First-principles data

We ran binary-encounter-Bethe (BEB) theory on G0W0 levels//ωB97X-D3(BJ) on gaseous SbFBr2 (name: dibromofluoroantimony) (remark: not checked against measurements) and found that its 100 eV total electron ionisation (EI) cross-section is 12.7 Å², its 200 eV total electron ionisation (EI) cross-section is 9.77 Å², its 500 eV total electron ionisation (EI) cross-section is 5.61 Å² and its 1000 eV total electron ionisation (EI) cross-section is 3.37 Å².
We ran binary-encounter-Bethe (BEB) theory on G0W0 levels//ωB97X-D3(BJ) on gaseous ScCl3(NMe3) (name: trichloro(trimethylamine)scandium) (remark: not checked against measurements) and found that its 100 eV total electron ionisation (EI) cross-section is 23.9 Å², its 200 eV total electron ionisation (EI) cross-section is 18.7 Å², its 500 eV total electron ionisation (EI) cross-section is 10.9 Å² and its 1000 eV total electron ionisation (EI) cross-section is 6.55 Å².
We ran binary-encounter-Bethe (BEB) theory on G0W0 levels//ωB97X-D3(BJ) on gaseous AsH2(NCO) (name: (isocyanato)arsine) (remark: not checked against measurements) and found that its 100 eV total electron ionisation (EI) cross-section is 8.92 Å², its 200 eV total electron ionisation (EI) cross-section is 7.18 Å², its 500 eV total electron ionisation (EI) cross-section is 4.26 Å² and its 1000 eV total electron ionisation (EI) cross-section is 2.59 Å².
We ran binary-encounter-Bethe (BEB) theory on G0W0 levels//ωB97X-D3(BJ) on gaseous InMeCl2 (name: dichloro(methyl)indium) (remark: not checked against measurements) and found that its 100 eV total electron ionisation (EI) cross-section is 13.6 Å², its 200 eV total electron ionisation (EI) cross-section is 10.8 Å², its 500 eV total electron ionisation (EI) cross-section is 6.44 Å² and its 1000 eV total electron ionisation (EI) cross-section is 3.93 Å².
We ran binary-encounter-Bethe (BEB) theory on G0W0 levels//ωB97X-D3(BJ) on gaseous WCl5(OiPr) (name: pentachloro(isopropoxo)tungsten) (remark: not checked against measurements) and found that its 100 eV total electron ionisation (EI) cross-section is 31.2 Å², its 200 eV total electron ionisation (EI) cross-section is 24.4 Å², its 500 eV total electron ionisation (EI) cross-section is 14.1 Å² and its 1000 eV total electron ionisation (EI) cross-section is 8.53 Å².
When gaseous TaCl4(dmae) (name: tetrachloro(2-dimethylaminoethoxo)tantalum) is calculated with binary-encounter-Bethe (BEB) theory on G0W0 levels//ωB97X-D3(BJ) (remark: not checked against measurements), the 100 eV total electron ionisation (EI) cross-section is 32.4 Å², the 200 eV total electron ionisation (EI) cross-section is 25.5 Å², the 500 eV total electron ionisation (EI) cross-section is 14.9 Å² and the 1000 eV total electron ionisation (EI) cross-section is 8.98 Å².
We ran binary-encounter-Bethe (BEB) theory on G0W0 levels//ωB97X-D3(BJ) on gaseous AlBr3(OMe2) (name: tribromo(dimethyl ether)aluminium) (remark: not checked against measurements) and found that its 100 eV total electron ionisation (EI) cross-section is 21.8 Å², its 200 eV total electron ionisation (EI) cross-section is 16.6 Å², its 500 eV total electron ionisation (EI) cross-section is 9.45 Å² and its 1000 eV total electron ionisation (EI) cross-section is 5.65 Å².
We ran binary-encounter-Bethe (BEB) theory on G0W0 levels//ωB97X-D3(BJ) on gaseous SiH3(OEt) (name: ethoxysilane) (remark: not checked against measurements) and found that its 100 eV total electron ionisation (EI) cross-section is 11.3 Å², its 200 eV total electron ionisation (EI) cross-section is 8.97 Å², its 500 eV total electron ionisation (EI) cross-section is 5.25 Å² and its 1000 eV total electron ionisation (EI) cross-section is 3.18 Å².
We ran binary-encounter-Bethe (BEB) theory on G0W0 levels//ωB97X-D3(BJ) on gaseous WCl5(OtBu) (name: (tert-butoxo)pentachlorotungsten) (remark: not checked against measurements) and found that its 100 eV total electron ionisation (EI) cross-section is 33.9 Å², its 200 eV total electron ionisation (EI) cross-section is 26.6 Å², its 500 eV total electron ionisation (EI) cross-section is 15.4 Å² and its 1000 eV total electron ionisation (EI) cross-section is 9.28 Å².
When gaseous SF3Br (name: bromotrifluorosulfur) is calculated with binary-encounter-Bethe (BEB) theory on G0W0 levels//ωB97X-D3(BJ) (remark: not checked against measurements), the 100 eV total electron ionisation (EI) cross-section is 10.0 Å², the 200 eV total electron ionisation (EI) cross-section is 8.62 Å², the 500 eV total electron ionisation (EI) cross-section is 5.41 Å² and the 1000 eV total electron ionisation (EI) cross-section is 3.37 Å².
When gaseous AcOH (name: acetic acid) is calculated with binary-encounter-Bethe (BEB) theory on G0W0 levels//ωB97X-D3(BJ) (remark: not checked against measurements), the 100 eV total electron ionisation (EI) cross-section is 8.01 Å², the 200 eV total electron ionisation (EI) cross-section is 6.75 Å², the 500 eV total electron ionisation (EI) cross-section is 4.15 Å² and the 1000 eV total electron ionisation (EI) cross-section is 2.56 Å².
We ran binary-encounter-Bethe (BEB) theory on G0W0 levels//ωB97X-D3(BJ) on gaseous SnFCl (name: chlorofluorotin) (remark: not checked against measurements) and found that its 100 eV total electron ionisation (EI) cross-section is 8.09 Å², its 200 eV total electron ionisation (EI) cross-section is 6.40 Å², its 500 eV total electron ionisation (EI) cross-section is 3.76 Å² and its 1000 eV total electron ionisation (EI) cross-section is 2.28 Å².